Computed values

According to HSE06 ΔSCF on r2SCAN+rVV10 geometries, a C atom (in a molecule with no bond to the surface; bonded to 2 H, O and C) of intact adsorbed BuOH on α-cristobalite SiO2(101) with 4.9 single silanols per nm² (coverage 0.61 per nm²) (remark: not checked against measurements) has a core-level C 1s binding-energy shift (relative to C bonded to 2 H, O and C in gaseous BuOH) of 0.19 eV.